Ca₆Ge₂O (#14)
functional: HSE06
calculated maximum gap around the Fermi energy: 0.869 eV
calculated energy separation between the highest filled and lowest empty states: 0.869 eV

Na2PbMnCl6 (R3)
functional: HSE06
unit-cell parameter a: 6.970 Å
c lattice constant: 18.74 Å